Q: What does ωB97M-V without VV10//ωB97X-D3(BJ) give for gaseous SiMeF3 (name: trifluoro(methyl)silane)?
A: The μ is 2.41 D.

Task: estimate the HSE06 on r2SCAN geometries result for an O atom (bonded to 3 In and 1 Ga; 2.92 Å from the defect) at an O vacancy holding one H (charge +1; as H on metal; the missing O was bonded to 2 In, 1 Ga and 1 Zn; nearest metals Ga at 1.8 Å, In at 2.2 Å, In at 2.3 Å, Zn at 2.4 Å and In at 3.6 Å) in amorphous InGaZnO4 (cooled at 270 K/ps) (remark: such values missed their lab check; a learned potential made the glass).
Answer: NQCC C_Q for ¹⁷O 2.00 MHz

Task: estimate the r2SCAN+rVV10 + harmonic transition-state theory on rescaled rev-vdW-DF2 geometries and vibrations result for outward hopping of Cl at the Si termination of NiSi₂(111) (2.0 Cl/nm², most stable site at 2.58–5.16 Å depth → most stable site at depth ≤ 2.58 Å) (remark: not checked against measurements; a whole plane shifted sideways, so it may depend on the slab's size).
Answer: log₁₀[k(200 °C)/s⁻¹] 8.8, log₁₀[k(300 °C)/s⁻¹] 9.5 and log₁₀[k(400 °C)/s⁻¹] 10.0

Task: estimate the r2SCAN meta-GGA result for an In atom (bonded to 7 O at 2.19 to 2.37 Å) in In-Ga-O in the amorphous phase (In:Ga at. ratio 1:1) (defect-free quenched configuration #4) (remark: such values missed their lab check, which had only other elements; a learned potential made the glass).
Answer: ¹¹⁵In C_Q 108 MHz and asymmetry parameter η of the electric field gradient tensor 0.48

Task: estimate the GGA-PBEsol result for F bulk diffusion in W (bcc) (remark: the same calculation in r2SCAN missed its lab check).
Answer: migration barrier of the interstitial F 0.36 eV

Task: estimate the LAK on r2SCAN geometries result for an O atom (bonded to 3 Ga; 3.82 Å from the defect) at interstitial H (charge +1; as a hydroxyl; nearest metals Ga at 2.4 Å, Ga at 2.5 Å, Ga at 2.6 Å, Ga at 2.6 Å and Ga at 2.7 Å) in am-Ga₂O₃ (remark: such values missed their lab check; a learned potential made the glass).
Answer: NQCC C_Q for ¹⁷O 4.86 MHz

Q: What does GGA-PBEsol give for ZrO₂, polar orthorhombic Pca21 structure, O sublattice 3.12% vacant with no charge compensation (unstrained Zr₃₂O₆₂ supercell) (remark: not checked against measurements)?
A: The bulk modulus (Voigt–Reuss–Hill average) is 198 GPa and the Hill shear modulus, GH is 101 GPa.

Q: What does rev-vdW-DF2 give for an ordered monolayer of the phosphonic acid C18H39O3P (R-PO(OH)2 → RPO3H* + H*, R = octadecyl, H* on a surface anion) on bare monoclinic WO3(001) (remark: not checked against measurements; a small difference, which magnifies errors; at one density or more, protons moved, so the layer isn't quite the equation's product)?
A: The grafting energy per additional molecule between grafting densities of 1.84 and 3.69 nm⁻² (negative = favourable) is -3.4 eV.

Q: What does r2SCAN+rVV10//rev-vdW-DF2 give for the (103) facet of tantalum trialuminide (Al₃Ta) (I4/mmm, No. 139) (outer planes as cut: Al/Al/Ta/Al at depths of 0.0/0.6/1.1/1.7 Å, axes: 3.8 × 3.8 × 8.6 Å) (remark: not checked against measurements)?
A: The workfunction is 4.47 eV.
As measured, Al3Ta (phase not stated) has a work function of 3 eV (1500 K, approximate).

Q: What does PBE0-D3(BJ) give for gaseous LaMeCl2?
A: The electric dipole moment is 4.47 D, the energy of the highest-lying occupied molecular orbital is -6.91 eV, the theoretical E_LUMO − E_HOMO is 4.73 eV, the zero point energy is 90.0 kJ mol⁻¹, the standard molar entropy at 298 K is 386 J/(mol K) and the harmonic frequency of the strongest IR band is 309 cm^-1.

Task: estimate the RPBE-D3//r2SCAN+rVV10 result for BMe3 adsorbed on Si0.5Ge0.5(100)-(2×1), with one H on each dimer atom (coverage 0.82 per nm², intact) (remark: not checked against measurements; one random arrangement of the alloy).
Answer: adsorbate binding energy Eb (more negative = stronger binding) -0.27 eV

Task: estimate the HSE06-D3(BJ)//r2SCAN+rVV10 result for the reaction MoO2Br2 → MoO2Br* + Br* on amorphous Al2O3 with 7.2 OH per nm² (1.11 nm² cell) (remark: r2SCAN+rVV10 missed its lab check on barriers; one patch of a glass that a learned potential made; other bonds change too; the slab has a lower form).
Answer: TS energy relative to separated reactants -0.61 eV

Q: What does r2SCAN+rVV10 give for the etch step (*O)3Sn(OH) + HF(g) + H2O(g) → (*O)3SnF + H2O(g) + H2O(g) (HF replacing OH, with H2O as the proton's relay; Sn in place of the reacting Si atom) on α-cristobalite SiO2(101) with 4.9 single silanols per nm² (1.63 nm² cell) (remark: the saddle covers only a later part of the step)?
A: The zero-point vibrational energy (ZPVE) contribution to the transition state energy relative to isolated reactants is 0.21 eV.

Q: What does harmonic transition-state theory on r2SCAN+rVV10//rev-vdW-DF2 give for the reaction cyclo[C(CC)CHCHC(CH2)CHCH]* + O* → cyclo[C(CC)CHCHC(CH)CHCH]* + OH* on Ru(0001) (remark: the same calculation in rev-vdW-DF2 missed its lab check on barriers)?
A: The log10 of the forward rate constant in s⁻¹ at 200 °C, per site at unit coverages is -4.4, the log10 of the forward rate constant in s⁻¹ at 300 °C, per site at unit coverages is -1.4, the log10 of the forward rate constant in s⁻¹ at 400 °C, per site at unit coverages is 0.8 and the log10 of the backward rate constant in site⁻¹ s⁻¹ at 300 °C and unit coverages is 4.9.

Q: What does a collision-limit estimate on ωB97M(2)//PBE0-D3(BJ) give for the gas-phase reaction Zr(NH2)4 → Zr(NH2)3 + NH2 (remark: not checked against measurements)?
A: The maximum possible log10 k∞ at 200 °C, k∞ in s⁻¹ is -28.1, the maximum possible log10 k∞ at 300 °C, k∞ in s⁻¹ is -20.1 and the maximum possible log10 k∞ at 400 °C, k∞ in s⁻¹ is -14.5.

Task: estimate the PBE0-D3(BJ) result for the gas-phase reaction Al(N(CH3)2)3 → AlH(N(CH3)2)2 + CH3NCH2 (remark: the same calculation in ωB97M-V missed its lab check on main-group barriers; the saddle lies below the separated products).
Answer: single-step activation enthalpy at 298 K 174.4 kJ mol⁻¹ and ΔS‡ at 298 K and 1 bar for one step 15 J/(mol K)

Q: What does PBEsol at r2SCAN's lattice give for Li on Zn's site next to N on O's site in wurtzite ZnO (P63mc) (charge -1, C3v symmetry)?
A: The average distance between the defect N atom and 3 neighboring Zn atoms is 1.904 angstrom and the average distance between the defect Li atom and 3 neighboring O atoms is 1.934 angstrom.

Task: estimate the r2SCAN+rVV10 result for F in an interstitial position in rhombohedral dibismuth tritelluride (R3̄m, No. 166).
Answer: Q_Bader(F), q = +1 -0.78 e and Q_Bader(F), q = -1 -0.83 e

Q: What does CCSD(T)//PBE0-D3(BJ) give for the gas-phase reaction Si(nPr)Cl3 + NH3 → SiCl3(NH2) + C3H8 (remark: not checked against measurements; the barrier from the reactants' complex may be much higher)?
A: The one-step enthalpic barrier at 298 K, measured from the isolated reactants is 214.3 kJ mol⁻¹.

Q: What does PBE0-D3(BJ)//ωB97X-D3(BJ) give for SiCl(CH₃)₃ + SiH₄ → CH₃Si(CH₃)₂SiH₃ + HCl (silylation, gas phase) (remark: not checked against measurements)?
A: The ΔH_rxn at 298 K is 108.8 kJ mol⁻¹.

Task: estimate the CCSD(T)//ωB97X-D3(BJ) result for gaseous In(O)H (name: hydridooxoindium) (remark: not checked against measurements).
Answer: vertical IP 9.45 eV, adiabatic ionisation energy 9.20 eV, adiabatic EA 0.90 eV and vertical photodetachment energy of the anion 1.87 eV

Task: estimate the DD-r2SCAN result for Pt in an interstitial position in 4H-carborundum (P6₃mc, No. 186) (spin-polarized, total moment 0 μB at charge state 0 and 1 μB at charge state -1) (remark: such values missed their lab check).
Answer: lattice relaxation energy in charge state 0, starting from the relaxed structure of charge state -1 0.77 eV, Huang–Rhys factor on the q = 0 potential energy surface, starting from the q = -1 structure 25, energy of the effective phonon mode at charge 0, 1D configuration coordinate for the 0/-1 transition 28 meV, energy of the effective phonon mode at charge -1, 1D configuration coordinate for the 0/-1 transition 30 meV and free-to-bound emission linewidth at 0 K (hole capture in charge state -1) 0.38 eV

Q: What does B3LYP-D4/C-PCM give for the second intermediate in the aqueous oxidation of the Si-H bond of Si(GeH3)2(OH)-H (a cluster model of SiGe) by peracetic acid (3 further explicit waters, etchant at 1 mol/L, multistep oxidation; at this point: adduct)?
A: The r(Si–H_leaving) is 1.478 angstrom.

Q: What does r2SCAN+rVV10 give for a T-phase (P42/nmc) HfO₂ (100) film with 8 layers of metal ions and vacuum on both sides (Miller indices refer to a 3.6 × 3.6 × 5.2 Å cell, 2 O per 37 Å² cell on each surface replaced by 2 F each) (remark: not checked against measurements; it may have no barrier to the lower form; only metastable)?
A: The eff. coordination no., cation layer 1 from the surface, avg. of both faces is 5.4, the eff. coordination no., cation layer 2 from the surface, avg. of both faces is 7.0, the eff. coordination no., cation layer 3 from the surface, avg. of both faces is 7.0 and the eff. coordination no., cation layer 4 from the surface, avg. of both faces is 6.8.

Task: estimate the PBE0-D3(BJ)//ωB97X-D3(BJ) result for the dissociation of gaseous TiCl₃(NCO) into TiCl₃ and NCO (remark: not checked against measurements).
Answer: bond dissociation energy D_0 3.97 eV

Task: estimate the rev-vdW-DF2 with spin-orbit coupling result for the AbA BcB AbA BcB AbA polytype of 5-layer WS₂ (stacking written from the bottom layer up, anion sites capitalized) (remark: not checked against measurements).
Answer: valence-band maximum (VBM) at Γ vs. vacuum above the slab -5.317 eV, projected weight of the highest-energy valence band state on layer 1 from the bottom 6 %, projected weight of the highest-energy valence band state on layer 2 from the bottom 27 %, projected weight of the highest-energy valence band state on layer 3 from the bottom 35 %, projected weight of the highest-energy valence band state on layer 4 from the bottom 27 % and projected weight of the highest-energy valence band state on layer 5 from the bottom 6 %

Task: estimate the r2SCAN+rVV10 result for a slab model of the monoclinic Hf₀.₅Zr₀.₅O₂ (011) surface (P21/c, free-standing, 8 cation layers) (alternating Hf/Zr layers, coverage of 2 H₂O per 38 Å² surface cell on each side) (remark: not checked against measurements; sensitive to the arrangement of H; the k-mesh can miss a band edge).
Answer: electron affinity χ referenced to the bulk CBM on the side with the higher vacuum level 2.56 eV and bulk-based EA of the surface with the lower E_vac 2.44 eV

Task: estimate the r2SCAN meta-GGA result for Rh vacancy in Rh2Si (Pnma) (site of multiplicity 4 and symmetry .m., lowest such form found).
Answer: defect relaxation volume (96-site supercell) -3.3 Å^3

Q: What does ωB97M-V//ωB97X-D3(BJ) give for the gas-phase dissociation Rh(Me-amd)2⁺ → Rh(Me-amd) + Me-amd⁺ (rearranged) (Me-amd: N,N'-dimethylacetamidinato) (remark: not checked against measurements; a ground state's spin is unsure; spin-contaminated)?
A: The energy of dissociation at 0 K is 5.58 eV.

Q: What does HSE06 on r2SCAN geometries give for an O atom (bonded to 2 Ga and 1 Zn at 1.85 to 1.96 Å) in amorphous indium gallium zinc oxide with an atomic ratio of In:Ga:Zn = 1:2:1 (defect-free quenched configuration #1) (remark: such values missed their lab check; a learned potential made the glass)?
A: The NQCC C_Q for ¹⁷O is 4.92 MHz.

Q: What does GGA-PBEsol give for diffusion of interstitial Cu in c-elemental silicon (path: the lowest for long-range travel, charge +1) (remark: the same calculation in r2SCAN missed its lab check)?
A: The activation volume for migration (positive when the barrier increases with pressure) is 3.8 Å^3, the ∂Em/∂ε_biax in the (001) plane, tensile strain positive is -27 meV/% and the dE_m/dε (uniaxial stress ∥ [110], tensile ε > 0) is -12 meV/%.

Task: estimate the ωB97M-V//ωB97X-D3(BJ) result for the dissociative attachment process e + GaH₂I → H⁻ + GaHI in the gas phase (remark: not checked against measurements).
Answer: 0 K thermochemical limit for the reaction 2.48 eV